Computed values

compound  symmetry  case  method  remark  result
Ti at the coincidence interface of Rh(111) with N-terminated TiN(111)  -  one solute atom per 1.00 nm², matched at 16:13 surface cells, rotated by 13.9°, TiN strained by -0.4% and -0.4%  PBEsol  the same calculation in r2SCAN missed its lab check; an idealized interface, with no sites tried inside the TiN  free-surface minus interface segregation energy per solute atom (Rice-Wang, negative = embrittling), with the solute on the TiN fracture surface -0.56 eV
CHCOH(ads) → CCOH(ads) + H(ads) on the Ru(0001) surface  -  -  harmonic transition-state theory on RPBE//rev-vdW-DF2  -  200 °C forward rate constant, log10(k/s⁻¹) 6.0; 300 °C forward rate constant, log10(k/s⁻¹) 7.2; 400 °C forward rate constant, log10(k/s⁻¹) 8.2; log10 of the reverse rate coefficient in s⁻¹ per surface site at 300 °C, for unit coverages of the reacting species 7.0; log10 of the reactive sticking probability at 300 °C 0.0
amorphous 3:1:1 indium-gallium-zinc oxide  -  O atom (neighbours Ga at 1.85 Å (which has 5 O), Zn at 2.06 Å (5 O), In at 2.11 Å (4 O), In at 2.20 Å (6 O); 3.52 Å from the defect) at an O vacancy holding one H (charge 0; as H on metal; the missing O was bonded to 3 In; nearest metals In at 2.0 Å, In at 2.1 Å, In at 2.1 Å, Ga at 3.5 Å and In at 3.8 Å)  LAK on r2SCAN geometries  not checked against measurements; a learned potential made the glass; it may ionize in a larger cell; this form is never the stable one in HSE06  oxygen-17 isotropic hyperfine coupling (HFC) -103 MHz; principal ¹⁷O HFCC (smallest in magnitude) -88.0 MHz; principal ¹⁷O hyperfine coupling constant of intermediate magnitude -88.0 MHz; principal ¹⁷O hyperfine coupling constant of largest magnitude -133 MHz
4H-CSi  -  V_{C}–Si_{C} center, 4H polytype, charge +2, on the C site with 4 Si at 1.89 Å  r2SCAN  leaves out electrons in basins with no nucleus  net Bader charge of one silicon atom located 1.3 Å from the centre of the defect 0.88 e; net Bader charge of one silicon atom located 1.5 Å from the centre of the defect 1.41 e; net Bader charge of one silicon atom located 2.6 Å from the centre of the defect 2.39 e; average Bader charge of 2 Si atoms 2.7 Å from the defect center (lower-valued of 2 types at that distance) 2.50 e; q_Bader(Si) for one atom 2.7 Å from the defect center (higher of 2 distinct values at this distance) 2.53 e; C Bader charge averaged over 2 atoms located 2.7 Å from the center of the defect -2.69 e
gas-phase dissociation LaCl3(NCMe) → LaCl2(NCMe) + Cl  -  NCMe: acetonitrile  B2GP-PLYP-D3(BJ)//ωB97X-D3(BJ)  not checked against measurements  bond dissociation energy at 0 K 5.17 eV
In2O3:Hf (Ia-3, 6.25% of In sites, [Hf] = 1.9×10²¹ cm⁻³)  -  periodic array of neutral dopants, site beside 6 O, at the undoped r2SCAN lattice, site symmetry 2, no spin-orbit coupling  HSE06 on r2SCAN geometries  not checked against measurements; another form is close in energy, and other methods may prefer it  free electrons per dopant 1
gas-phase dissociation Sn(dmamp)⁻ (rearranged) → Sn⁻ + dmamp  -  dmamp: 1-dimethylamino-2-methyl-2-propoxo  ωB97M-V//ωB97X-D3(BJ)  not checked against measurements  energy change on dissociation at 0 K 3.03 eV
splitting of surface-bound HCl into adsorbed chlorine and hydrogen atoms on Mo(321)  -  -  RPBE//rev-vdW-DF2  no saddle, as the path falls straight to the products; the top lies below the separated reactants or products  ΔE_max of the proposed path vs. adsorbed reactant -0.01 eV; highest energy on the proposed pathway, relative to the vapour-phase reactant 0.02 eV
SiF2N(CH3)2* → N(CH3)2* + SiF2* on the Si-terminated (10-11) surface of hexagonal MoSi2  -  -  harmonic transition-state theory on optB88-vdW//rev-vdW-DF2  the same calculation in rev-vdW-DF2 missed its lab check on barriers  200 °C forward rate constant, log10(k/s⁻¹) 6.3; 300 °C forward rate constant, log10(k/s⁻¹) 7.5; 400 °C forward rate constant, log10(k/s⁻¹) 8.4; log10 of the reverse rate coefficient in s⁻¹ per surface site at 300 °C, for unit coverages of the reacting species 7.3
isolated system of one neutral sulfur atom and one neutral copper atom  -  lowest electronic state found, relative to the separate atoms  scalar-relativistic CCSD(T)  not checked against measurements; less sure, as one determinant describes the pair poorly  interatomic potential at 0.3 Å 3587.8 eV
isolated system of one neutral magnesium atom and one neutral rhenium atom  -  lowest electronic state found, spin-unrestricted  scalar-relativistic MP2  unlike r2SCAN's  twice the total spin projection (2S_z) at 1 Å 3; twice the total spin projection (2S_z) at 2 Å 5
Al2SiO5/GaN(0001) interface  -  O atom (bonded to 1 Si at 1.64 Å and 2 Al at 1.75 to 1.94 Å; 1.3 Å into the amorphous Al2SiO5 from the interface at the N face (000-1) of GaN) in a stack  PBEsol ΔSCF on HSE06 geometries  atoms' shifts narrowly missed their lab check; one small model of the interface  O 1s BE shift (reference: mean peak position inside the amorphous Al2SiO5 film) 0.12 eV; O 1s binding-energy shift in the initial-state approximation, referenced to the mean line inside the amorphous Al2SiO5 layer 0.28 eV; O 1s binding-energy shift due to final-state effects (reference: average line inside the amorphous Al2SiO5 film) -0.16 eV
amorphous In-Zn oxide (In:Zn = 1:5)  -  Zn atom (with a share of the trapped electrons; neighbours O at 1.95, 1.99 and 2.02 Å; nearest metal Zn at 2.44 Å; 3.89 Å from the defect) at an O vacancy holding one H (charge -1; as H on metal; the missing O was bonded to 4 Zn; nearest metals Zn at 1.8 Å, Zn at 1.9 Å, Zn at 2.1 Å, Zn at 2.7 Å and Zn at 3.1 Å)  LAK ΔSCF on r2SCAN geometries  not checked against measurements; a learned potential made the glass; it may ionize in a larger cell; metals trap two of the electrons, and in HSE06 such forms are almost never as stable as charge +1; without the cell's charged background, about 0.2 eV higher per unit of positive charge  zinc 2p core-level binding energy minus its mean value in the film without defects -0.12 eV
wurtzite Ga0.75Sc0.25N doped with 8.33% Lu on the cation sites  -  stress-free, one quasi-random Ga32Sc12Lu4N48 cell  r2SCAN+rVV10  -  mean basal-plane Born effective charge of N (⊥ c) -2.81 e; average Born effective charge of N along the c axis -2.97 e
monoclinic HfO2  P2_1/c  Si_{Hf}–C_{O} center, charge +3, spin 1/2, on the O site with 3 Hf at a mean 2.08 Å, about C1 symmetry, nucleus: Hf with 7 O at 2.02 to 2.32 Å, 3.35 Å from the atom with the most spin  r2SCAN on HSE06 geometries  -  net unpaired spin inside the atomic Voronoi polyhedron 0.009 electrons
TiCl_ads → Ti_ads + Cl_ads on the Si termination of C49-TiSi2(021) (unit cell with a < c < b)  -  -  harmonic transition-state theory on r2SCAN+rVV10//rev-vdW-DF2  the same calculation in rev-vdW-DF2 missed its lab check on barriers; the surface itself rearranges  200 °C forward rate constant, log10(k/s⁻¹) -2.4; 300 °C forward rate constant, log10(k/s⁻¹) 0.1; 400 °C forward rate constant, log10(k/s⁻¹) 1.9; log10 of the reverse rate coefficient in s⁻¹ per surface site at 300 °C, for unit coverages of the reacting species 6.7